MACE-MPA-0 (machine-learned potential) run on cubic Li8Se3O (space group Pm-3m, cubic) (remark: without LO-TO splitting) finished: highest-frequency Γ mode without LO–TO splitting = 479 cm-1
GGA-PBEsol run on Sb2SeTe2, sheet, -1.5% equibiaxial in-plane strain (remark: without LO-TO splitting) finished: highest-frequency Γ mode without LO–TO splitting = 194 cm-1
GFN1-xTB (tight binding) run on tetragonal InAlP2 (space group P-4m2, tetragonal), uniaxial strain ε = +0.5% along [110] (remark: without LO-TO splitting) finished: highest-frequency Γ mode without LO–TO splitting = 367 cm-1
Stillinger-Weber (force field) run on tetragonal Cd2SSe (space group P-4m2, tetragonal), uniaxial strain ε = -2% along [100] (remark: without LO-TO splitting) finished: highest-frequency Γ mode without LO–TO splitting = 369 cm-1